Computed values

α-alumina in #167, Si(Al)–Si(Al) pair, q = +1, S = 1/2, approximately C1 symmetry
functional: DFT-HSE06
remark: this charge is never the stable one
net spin on all the Al atoms: 0.03 electrons
net spin on all the O atoms: 0.45 electrons
net spin on all the Si atoms: 0.52 electrons

w-aluminum nitride, Nᵢ–Ge(Al) pair, Q = -1, S = 1/2, point group ~Cs
functional: DD-PBE0 on HSE06 geometries
remark: this charge is never the stable one
net spin on all the Al atoms: 0.17 electrons
net spin on all the Ge atoms: 0.31 electrons
net spin on all the N atoms: 0.52 electrons